First-principles data

first intermediate in the aqueous cleavage of the Si-N bond of SiF2-NH in the ring SiF2NH(SiH2NH)2 (a cluster model of silicon nitride) by water, 3 further explicit waters, in pure water, associative path; at this point: adduct; ωB97M-V/SMD//B3LYP-D4; Wiberg bond order between the central Si and the leaving N 0.76; IAO partial charge of the central Si 1.89 e; partial charge on the leaving nitrogen from intrinsic atomic orbital analysis -1.20 e; Si-O Wiberg bond order (new bond) 0.35
amorphous SiO2 surface bearing 4.1 OH groups per nm², reaction O-H* + B2H6 → O-BH2* + BH3* + H2 (with further changes of bonds), 1.45 nm² supercell, gas pressure 10 Pa; transition-state theory on ωB97M-V//r²SCAN+rVV10 (remark: r2SCAN+rVV10 missed its lab check on sticking probabilities; one patch of a glass that a learned potential made; other bonds change too; the slab has a lower form); log10(net TOF / s⁻¹) at 150 °C, without competing reactions -6.5; log10(net TOF / s⁻¹) at 250 °C, without competing reactions -5.1; log10(net TOF / s⁻¹) at 350 °C, without competing reactions -4.1; log10(net TOF / s⁻¹) at 450 °C, without competing reactions -3.4
non-crystalline Al2O3 with 7.2 F atoms per square nanometre, ligand transfer F* + Hhfac → hfac* + HF, which hands hfac to a top Al atom (originally bonded to 2 O and 2 F), surface area of 1.11 nm² per cell; transition-state theory on RPBE//r²SCAN+rVV10 (remark: r2SCAN+rVV10 missed its lab check on barriers; a lower path may exist; one patch of a glass that a learned potential made; the barrier may be largely the molecule's release from another site; the surface is metastable, as it has a lower form); log10 of the rate per empty site in s⁻¹ for gas-phase reactant at 1 Torr crossing the barrier at 150 °C -13.7; log10 of the rate per empty site in s⁻¹ for gas-phase reactant at 1 Torr crossing the barrier at 250 °C -11.3; log10 of the rate per empty site in s⁻¹ for gas-phase reactant at 1 Torr crossing the barrier at 350 °C -9.6; base-10 logarithm of the forward rate constant in s⁻¹ at 150 °C, with the adsorbed state as the initial state -2.5; base-10 logarithm of the forward rate constant in s⁻¹ at 250 °C, with the adsorbed state as the initial state 0.4; base-10 logarithm of the forward rate constant in s⁻¹ at 350 °C, with the adsorbed state as the initial state 2.4
NH2/H-terminated AlN(10-10), with one NH2 per surface Al and one H per surface N, reaction N-AlMe2* + NH3 + NH3 → N-AlMe(NH2)* + CH4 + NH3 (co-reactant's ligand exchange; following N-H* + AlMe3 → N-AlMe2* + CH4; the grafted Al is bonded to one N and one NH2 of the surface), A = 0.93 nm² per surface cell; r²SCAN+rVV10; bond distance of the new Al-N bond in the product state 1.83 Å
θ-TaN (P-6m2), germanium dopant on a tantalum site (Ge_Ta); DFT-PBEsol (remark: a doubtful electronic state; not checked against measurements); P_min, lowest principal value of the elastic dipole tensor P_ij (P > 0 for expansion) -0.5 eV; second-largest principal component of the elastic dipole tensor (positive if the defect expands the lattice) -0.5 eV; elastic dipole tensor, max. principal value (> 0 for expansion) 8.5 eV
clean Si(001)-2×1, strained by +3.0% in its plane, reaction SiH4(g) → SiH3* + H* (dissociative adsorption) at the two atoms of one dimer (bare Si and bare Si), 2.51 nm² cell; transition-state theory on HSE06-D3(BJ)//r²SCAN+rVV10 (remark: r2SCAN+rVV10 missed its lab check on barriers); base-10 logarithm of the rate constant (s⁻¹) at 800 °C, with the adsorbed state as the initial state 11.2; base-10 logarithm of the rate constant (s⁻¹) at 1000 °C, with the adsorbed state as the initial state 11.3
splitting of adsorbed SiH3Cl into adsorbed SiH2Cl and one hydrogen adatom on the silicon-terminated (10-11) plane of hexagonal MoSi2; r²SCAN+rVV10//rev-vdW-DF2 (remark: the same calculation in rev-vdW-DF2 missed its lab check; the saddle is mainly another motion than the bond's breaking; further bonds break past the saddle); activation barrier relative to the adsorbed reactant 0.25 eV; E_TS − E(gas-phase reactant) -0.09 eV
WC (P-6m2), Mg migration by the vacancy mechanism, on W's site, paired with a vacancy of W; DFT-r2SCAN (remark: not checked against measurements; activation energies built on it missed their lab check); E_m in the (001) plane 3.50 eV; upper bound on the migration barrier for three-dimensional diffusion 4.11 eV; highest transition-state energy among the impurity hops, referenced to the ground-state impurity–vacancy complex 1.15 eV
CHCOH on Ni(111); optB88-vdW//rev-vdW-DF2 (remark: the same calculation in rev-vdW-DF2 missed its lab check on binding energies); harmonic free energy of adsorption at 10 Pa and 200 °C -1.78 eV; harmonic free energy of adsorption at 10 Pa and 300 °C -1.50 eV; harmonic free energy of adsorption at 10 Pa and 400 °C -1.23 eV
transfer of one hydrogen atom from adsorbed CH3OH to the Mo/N-terminated β-Mo2N(001) surface to leave adsorbed CH2OH; optB88-vdW//rev-vdW-DF2 (remark: not checked against measurements; the program warned about an electronic state); reaction energy E_rxn, non-interacting separate adsorbates -0.11 eV
amorphous In-Ga-Zn oxide (In:Ga:Zn = 1:3:6), O atom (bonded to 1 In, 1 Ga and 2 Zn; 2.97 Å from the defect) at interstitial H (charge -1; as H on metal; nearest metals Zn at 1.7 Å, In at 1.9 Å, Zn at 2.8 Å, Zn at 2.9 Å and Zn at 3.2 Å); DFT-r2SCAN (remark: such values missed their lab check; a learned potential made the glass; usually not the lowest form at this charge); C_Q(¹⁷O) -2.16 MHz; η_Q 0.14
gas-phase reaction TaF2(OH)3 → TaF2(OH)2 + OH; CCSD(T)//PBE0-D3(BJ) (remark: not checked against measurements); BDE at 298 K 486.0 kJ/mol